An O atom (bonded to 2 In, 1 Ga and 1 Zn; to 1 In, 1 Ga and 1 Zn without the defect; 2.92 Å from the defect) at an O vacancy holding two H (charge 0; as two H on metals; the missing O was bonded to 1 In, 1 Ga and 1 Zn; nearest metals Ga at 1.8 Å, Zn at 1.9 Å, In at 2.2 Å, Ga at 3.2 Å and Ga at 3.5 Å) in amorphous mixed oxide of indium, gallium and zinc in the atomic proportions 3:2:1 was studied in r²SCAN (remark: such values missed their lab check; a learned potential made the glass; the sign means little, as η is near 1), where its ¹⁷O quadrupolar coupling constant C_Q equals 3.47 MHz and its η (EFG) equals 0.92.
Within HSE, an interstitial O2 molecule in a-GaZnO with Ga:Zn = 1:2 (mean over near-void sites) (remark: a learned potential made the glass; not checked against measurements, and a related check on crystals missed) is found to have an effective electron–electron correlation energy U of 0.06 eV.
A gadolinium atom occupying an indium lattice site in zinc-blende InAs in F-43m (uncharged) was studied in r²SCAN, where its Gd displacement from the ideal lattice site equals 0.00 Å.
Al(hexafluoroacetylacetonate)* → Al* + hexafluoroacetylacetonate* on Rh(100) (hfac: hexafluoroacetylacetonate) was studied in RPBE//rev-vdW-DF2 (remark: a lower path, on which other bonds change too, may exist), where its forward activation barrier from the adsorbed reactant equals 1.27 eV.
Within ωB97M-V/SMD//B3LYP-D4, the aqueous cleavage of the Zn-O bond of Zn(OH)(H2O)2-OZn(OH)(H2O)2 (a cluster model of an oxide of In, Ga, Zn or Sn, such as IGZO or ITO) by acetic acid (3 further explicit waters, etchant at 1 mol/L, a path on which the metal first binds the new group) (remark: this method missed its lab check; the change with temperature is unreliable; the metal has fewer neighbors than in many solids, so may react far more easily than its film; the metal may hold too few waters; ωB97M-V's barriers on metals are below measured ones; forms with a further bridge, which can be much lower, were left out) is found to have a maximum Gibbs energy rise from the reactants or any minimum to a later transition state at 80 °C of 37.4 kJ/mol and a log10(k_Eyring/s⁻¹) per bond at 80 °C with 1 mol/L etchant of 7.3.
Ti on Hf's site in a stack of monoclinic HfO2(010) between TiN(001) electrodes with 7.5 more O per nm² (10.7 Å from the electrode's outer plane at interface 2, in the monoclinic HfO2, at a site bonded to 7 O, 9.4×10¹³ per cm²) was studied in LAK (remark: one site in one model; not checked against measurements), where its formation energy at the electrode's Fermi level against hcp Ti and hcp Hf equals 1.61 eV.
the reaction Ni(CH2CHCH2)(Cp)* → Ni(Cp)* + CH2CHCH2* on Ni-terminated δ-Ni2Si(100) (axes b < a < c) precovered with 22.9 Ni per nm² (1.05 nm² cell) was studied in harmonic transition-state theory on rev-vdW-DF2 (remark: this method missed its lab check on clean surfaces' barriers; the barrier may be too high, as the path starts above the reactants' lowest state; the program warned about an electronic state; no saddle was found on the path; may be too fast, as any rise to the separated fragments isn't counted), where its base-10 logarithm of the reactive sticking coefficient at 300 °C equals 0.0.
Within RPBE on r2SCAN geometries, Fe migration by the vacancy mechanism in Ti2CN in I41/amd (an ordered alloy, on Ti's site, paired with a vacancy of Ti) (remark: not checked against measurements; activation energies built on it missed their lab check) is found to have a barrier to long-range 3D migration of 3.37 eV and a highest transition-state energy among the impurity hops, referenced to the ground-state impurity–vacancy complex of 2.03 eV.